Computed values

amorphous In-Ga-Zn-O (In:Ga:Zn = 2:1:1), Zn atom (bonded to 4 O; 3.64 Å from the defect) at an O vacancy holding one H (charge +1; as H on metal; the missing O was bonded to 4 In; nearest metals In at 2.0 Å, In at 2.3 Å, In at 2.5 Å, In at 2.7 Å and In at 3.6 Å) by r²SCAN (remark: not checked against measurements; a learned potential made the glass; without the cell's charged background, about 0.2 eV higher per unit of positive charge; with the core hole its sign may differ) => initial-state Zn 1s binding-energy shift (relative to its element's mean in the defect-free film) 0.30 eV, initial-state Zn 1s binding-energy shift (relative to the same atom without the defect) 0.22 eV
Mo((CH3)3CN)2(N(CH3)2)2 adsorbed on Mo(110) precovered with 4.6 H per nm², 1.75 nm² surface supercell by rev-vdW-DF2 => shortest bond from adsorbate Mo to surface Mo 2.67 Å, shortest bond from adsorbate N to surface Mo 1.97 Å, C-C bond length within the adsorbate 1.54 Å, longest Mo-N bond length within the adsorbate 2.19 Å, longest C-N bond length within the adsorbate 1.49 Å
monoclinic hafnium(IV) oxide, Cd at the Hf position, ground-state structure at each charge state q by r²SCAN (remark: not checked against measurements) => relaxation volume (charge 0) 7.7 Å³, slope of the formation energy with tensile biaxial strain in the (001) plane (charge 0) -180 meV/%, slope of the formation energy with tensile strain under uniaxial stress along [100] (charge 0) -86 meV/%
amorphous In-Ga-Zn-O (In:Ga:Zn = 3:1:1), O atom (bonded to 3 In and 1 Ga; 3.16 Å from the defect) at an O vacancy (charge +2; the missing O was bonded to 2 In and 1 Ga; nearest metals Ga at 1.9 Å, In at 2.2 Å, In at 2.2 Å, In at 3.4 Å and In at 3.8 Å) by HSE06 on r2SCAN geometries (remark: such values missed their lab check; a learned potential made the glass; includes a lasting rearrangement of the glass) => quadrupole coupling C_Q of ¹⁷O -1.61 MHz